DFT results

Σ59 (553)[1-10] symmetric tilt grain boundary in rock-salt TiN
functional: r2SCAN
remark: not checked against measurements
work of separation relative to the crystal's relaxed free surfaces: 3.94 J m-2
energy per unit area to cleave the defect-free crystal along the boundary planes: 6.42 J m-2